Crystal, Space group, System, Theory, Remark, Unstable stacking fault energy (relaxed only along the normal) [mJ/m²], Fraction of the slip at the energy's maximum (relaxed only along the normal), Greatest restoring stress (relaxed only along the normal) [GPa]
ZrSi2, "Cmcm, #63", "[10-1](010) slip, 1.54 Å gap between the atomic planes sheared past each other, b as the long axis and c as the short axis", r²SCAN, not checked against measurements, 1709, 0.25, 20.51